Computed values

* HgTlAsS$_{3}$ (001) [No. 64]: r²SCAN+rVV10 surface energy per unit area 0.2 J/m^2
* Al$_{4}$Ag$_{4}$Sc$_{3}$ (114) [No. 71]: DFT (r2SCAN) surface energy per unit area 1.2 J/m^2
* Ba2Pd9Sb3 [C2/c], (001) surface: DFT (PBEsol) surface energy per unit area 0.9 J/m^2
* C40 NbSi2 [P6222], (11-20) surface: DFT (r2SCAN) surface energy per unit area 2.2 J/m^2